In1 Pd2 Ta1 (P4/mmm) by HSE06 → C13 145.9 GPa, C33 221.2 GPa, C44 87.89 GPa, ν (Hill average) 0.360, longitudinal sound velocity vl (polycrystalline) 4.308 km s⁻¹, aggregate shear-wave velocity VS 2.012 km s⁻¹
Bi1 Ga1 O6 S1 (P312) by PBEsol → C13 96.99 GPa, C33 220.9 GPa, C44 76.29 GPa, ν (Hill average) 0.311, longitudinal sound velocity vl (polycrystalline) 6.244 km s⁻¹, aggregate shear-wave velocity VS 3.269 km s⁻¹
MgFeO2 (I41/amd) by PBEsol → C13 116.7 GPa, C33 295.4 GPa, C44 65.44 GPa, largest on-site spin moment 3.457 μB, ν (Hill average) 0.299, longitudinal sound velocity vl (polycrystalline) 7.504 km s⁻¹
HgSnCl6 (R-3) by PBEsol → C13 18.34 GPa, C33 49.25 GPa, C44 6.96 GPa, ν (Hill average) 0.345, longitudinal sound velocity vl (polycrystalline) 2.759 km s⁻¹, aggregate shear-wave velocity VS 1.342 km s⁻¹
Ga2 Zn1 Zr1 (P4/mmm) by HSE06 → C13 60.17 GPa, C33 222.1 GPa, C44 67.95 GPa, ν (Hill average) 0.226, longitudinal sound velocity vl (polycrystalline) 5.296 km s⁻¹, aggregate shear-wave velocity VS 3.153 km s⁻¹
Y1 Zn2 Zr1 (P4/mmm) by PBEsol → C13 74.49 GPa, C33 117.2 GPa, C44 56.57 GPa, directionally averaged bare plasma frequency 3.094 eV, intraband plasma energy for polarisation parallel to the basal plane 3.327 eV, c-axis Drude plasma frequency 2.563 eV
Co4 Fe1 Sc5 (P4/mmm) by PBEsol → C13 77.72 GPa, C33 232.2 GPa, C44 53.24 GPa, largest on-site spin moment 0.280 μB, ν (Hill average) 0.297, longitudinal sound velocity vl (polycrystalline) 5.982 km s⁻¹
Al1 Nb1 Pt2 (P4/mmm) by HSE06 → C13 202.1 GPa, C33 306.7 GPa, C44 134.6 GPa, ν (Hill average) 0.330, longitudinal sound velocity vl (polycrystalline) 4.994 km s⁻¹, aggregate shear-wave velocity VS 2.518 km s⁻¹
In1 Mg1 P1 (P3m1) by PBEsol → C13 24.28 GPa, C33 75.01 GPa, C44 20.10 GPa, ν (Hill average) 0.286, longitudinal sound velocity vl (polycrystalline) 4.320 km s⁻¹, aggregate shear-wave velocity VS 2.365 km s⁻¹
Ba1 Ni1 Pt2 (R-3m) by PBEsol → C13 7.75 GPa, C33 135.3 GPa, C44 7.17 GPa, directionally averaged bare plasma frequency 4.955 eV, intraband plasma energy for polarisation parallel to the basal plane 5.988 eV, c-axis Drude plasma frequency 1.393 eV
H4SnNBr3 (R3) by PBEsol → C13 10.54 GPa, C33 15.29 GPa, C44 7.46 GPa, ν (Hill average) 0.341, longitudinal sound velocity vl (polycrystalline) 2.591 km s⁻¹, aggregate shear-wave velocity VS 1.273 km s⁻¹
AgHg2Ga (R3m) by PBEsol → C13 60.28 GPa, C33 107.0 GPa, C44 16.36 GPa, ν (Hill average) 0.413, longitudinal sound velocity vl (polycrystalline) 2.633 km s⁻¹, aggregate shear-wave velocity VS 1.016 km s⁻¹
HfPtAg (I4mm) by HSE06 → C13 102.8 GPa, C33 241.1 GPa, C44 75.24 GPa, ν (Hill average) 0.311
Ga4P2AsSb (I-42m) by PBEsol → C13 49.96 GPa, C33 111.7 GPa, C44 54.37 GPa, ν (Hill average) 0.244, theoretical Vickers hardness (Hv, empirical model) 6.563 GPa, longitudinal sound velocity vl (polycrystalline) 5.106 km s⁻¹
Al1 B2 Ga1 N4 (R3m) by PBEsol → C13 107.3 GPa, C33 677.9 GPa, C44 115.7 GPa, ν (Hill average) 0.271, theoretical Vickers hardness (Hv, empirical model) 20.60 GPa, longitudinal sound velocity vl (polycrystalline) 10.01 km s⁻¹
Au1 I2 Na3 (I4/mmm) by HSE06 → C13 7.05 GPa, C33 32.31 GPa, C44 6.25 GPa, ν (Hill average) 0.271, longitudinal sound velocity vl (polycrystalline) 2.475 km s⁻¹, aggregate shear-wave velocity VS 1.387 km s⁻¹
Nb1 Rb1 S2 (P-6m2) by PBEsol → C13 33.08 GPa, C33 171.9 GPa, C44 42.93 GPa, ν (Hill average) 0.240, longitudinal sound velocity vl (polycrystalline) 5.330 km s⁻¹, aggregate shear-wave velocity VS 3.118 km s⁻¹
ordered Ga0.2Al0.8N (R3m) by PBEsol → C13 83.19 GPa, C33 428.0 GPa, C44 99.42 GPa, ν (Hill average) 0.256, theoretical Vickers hardness (Hv, empirical model) 17.45 GPa, longitudinal sound velocity vl (polycrystalline) 9.557 km s⁻¹
Ag1 Cu1 Na2 Se2 (P-6m2) by HSE06 → C13 15.24 GPa, C33 29.80 GPa, C44 11.15 GPa, ν (Hill average) 0.311, longitudinal sound velocity vl (polycrystalline) 3.453 km s⁻¹, aggregate shear-wave velocity VS 1.808 km s⁻¹
Ag1 Al1 Sc1 (P-6m2) by HSE06 → C13 50.18 GPa, C33 121.8 GPa, C44 49.46 GPa, ν (Hill average) 0.246, longitudinal sound velocity vl (polycrystalline) 5.506 km s⁻¹, aggregate shear-wave velocity VS 3.197 km s⁻¹
In1 Lu1 S2 (R3m) by PBEsol → C13 28.58 GPa, C33 104.4 GPa, C44 20.48 GPa, ν (Hill average) 0.273, longitudinal sound velocity vl (polycrystalline) 3.645 km s⁻¹, aggregate shear-wave velocity VS 2.037 km s⁻¹
CsScTe2 (R-3m) by PBEsol → C13 20.99 GPa, C33 65.50 GPa, C44 22.22 GPa, ν (Hill average) 0.255, longitudinal sound velocity vl (polycrystalline) 3.311 km s⁻¹, aggregate shear-wave velocity VS 1.898 km s⁻¹
As1 La2 Se1 (P4/mmm) by HISS → C13 23.48 GPa, C33 182.9 GPa, C44 30.75 GPa, ν (Hill average) 0.252, longitudinal sound velocity vl (polycrystalline) 4.674 km s⁻¹, aggregate shear-wave velocity VS 2.693 km s⁻¹
Mg2 Y1 (I4/mmm) by r²SCAN → C13 38.94 GPa, C33 51.17 GPa, C44 45.28 GPa, ν (Hill average) 0.273, longitudinal sound velocity vl (polycrystalline) 4.926 km s⁻¹, aggregate shear-wave velocity VS 2.753 km s⁻¹
Ga2 Pt1 V1 (P4/mmm) by PBEsol → C13 154.1 GPa, C33 234.3 GPa, C44 60.34 GPa, directionally averaged bare plasma frequency 4.460 eV, intraband plasma energy for polarisation parallel to the basal plane 4.260 eV, c-axis Drude plasma frequency 4.837 eV
BeCd2STe2 (I-4m2) by LDA → C13 49.24 GPa, C33 83.55 GPa, C44 30.34 GPa, ν (Hill average) 0.327, longitudinal sound velocity vl (polycrystalline) 3.981 km s⁻¹, aggregate shear-wave velocity VS 2.016 km s⁻¹
ordered Ta0.5Nb0.5Pd (P4mm) by PBEsol → C13 165.8 GPa, C33 304.5 GPa, C44 109.1 GPa, ν (Hill average) 0.398
Cd1 S4 Se2 Zn5 (P3m1) by HSE06 → C13 40.34 GPa, C33 126.9 GPa, C44 24.22 GPa, ν (Hill average) 0.312, longitudinal sound velocity vl (polycrystalline) 4.786 km s⁻¹, aggregate shear-wave velocity VS 2.501 km s⁻¹
K2 Mg1 Te4 Ti1 (I-42m) by PBEsol → C13 11.31 GPa, C33 52.43 GPa, C44 10.26 GPa, ν (Hill average) 0.277, longitudinal sound velocity vl (polycrystalline) 2.845 km s⁻¹, aggregate shear-wave velocity VS 1.580 km s⁻¹
Sn1 Zr2 (I4/mmm) by r²SCAN → C13 74.47 GPa, C33 167.0 GPa, C44 78.95 GPa, ν (Hill average) 0.292
Li3 Lu2 Sc1 Se6 (P-31m) by PBEsol → C13 13.82 GPa, C33 84.83 GPa, C44 23.78 GPa, ν (Hill average) 0.219, longitudinal sound velocity vl (polycrystalline) 3.870 km s⁻¹, aggregate shear-wave velocity VS 2.322 km s⁻¹
B1 Se1 Ti1 Zr1 (R3m) by PBEsol → C13 85.75 GPa, C33 287.6 GPa, C44 125.1 GPa, directionally averaged bare plasma frequency 3.476 eV, intraband plasma energy for polarisation parallel to the basal plane 3.914 eV, c-axis Drude plasma frequency 2.368 eV